DFT results

crystal  system  theory  remark  log10 of the rate constant from the adsorbed state in s⁻¹ at 250 °C
amorphous TiO2 with 4.1 OH/nm²  reaction HfCp(NMe2)3 → Hf(C5H5)(NMe2)2* + NMe2* (HfCp(NMe2)3 = (cyclopentadienyl)tris(dimethylamido)hafnium), 10 Pa gas pressure, 1.46 nm² cell  transition-state theory on optB88-vdW//r²SCAN+rVV10  r2SCAN+rVV10 missed its lab check on sticking probabilities; a higher saddle may lie on the way; one patch of a glass that a learned potential made; the adsorbed molecule has a nearly broken bond; with estimated vibrations  12.0